Crystal & Symmetry & Method & Result \\
\hline
cubic Be6F30GeK8Li6 & Pm-3 & r²SCAN+rVV10 & lowest optical phonon frequency ω_opt(Γ) 60 1/cm; frequency of the highest optical mode at the Γ point (LO–TO splitting included) 894 1/cm \\
tetragonal HgI4Na2 & I-42m & r²SCAN+rVV10 & lowest optical phonon frequency ω_opt(Γ) 26 1/cm; frequency of the highest optical mode at the Γ point (LO–TO splitting included) 185 1/cm; mean wavenumber of the polar vibrational modes 38 1/cm \\
orthorhombic O7STe2 & Pmn21 & r²SCAN+D4 & lowest optical phonon frequency ω_opt(Γ) 57 1/cm; frequency of the highest optical mode at the Γ point (LO–TO splitting included) 1233 1/cm; smallest principal static dielectric constant 10.95 \\
tetragonal Br4I2PdRb2 & I4/mmm & r²SCAN+rVV10 & lowest optical phonon frequency ω_opt(Γ) 32 1/cm; frequency of the highest optical mode at the Γ point (LO–TO splitting included) 262 1/cm; mean wavenumber of the polar vibrational modes 55 1/cm \\